GaBAl6N8 [Pm] by PET-OMAD-S (machine-learned potential) (remark: doubtful: the cell and its end members may not have kept one structure) → energy of mixing ΔE_mix (reference states: GaAl3N4 and BAl3N4, both in space group Pm) 18.59 meV/atom